Calculated properties

Calculations on the band of the bend of CH bonded to two C and Hf (the 6th highest in wavenumber of 6 such; 3 modes per cell) at the reacting site before the step O-H* + (O)2Hf(C5H5)(NMe2)* → (O)3Hf(C5H5)* + HNMe2 (earlier: HfCp(NMe2)3 binds at O-H and loses NMe2 as HNMe2, then the grafted group loses NMe2 as HNMe2 to another O-H) on amorphous SiO<sub>2</sub> surface with 4.1 OH groups per nm² (lateral cell size 1.5 nm²) with DFT-PBEsol (remark: such values missed their lab check in r2SCAN+rVV10; one small patch, and a learned potential made the glass) yield an intensity-weighted band centre (harmonic) of 798 cm^-1.
With PBEsol on HSE06 geometries, we obtain for the Sn–In complex (Sn<sub>Hf</sub>–In<sub>Hf</sub>) in monoclinic hafnium(IV) oxide in P2<sub>1</sub>/c (charge 0, spin 1/2, about C1 symmetry, nucleus: In with 7 O at 2.10 to 2.38 Å, part of the defect, 2.22 Å from the atom with the most spin) (remark: a lower, rearranged state exists) a C<sub>Q</sub>(¹¹⁵In) of 90.3 MHz and a Voronoi atomic spin population ρ of -0.004 electrons.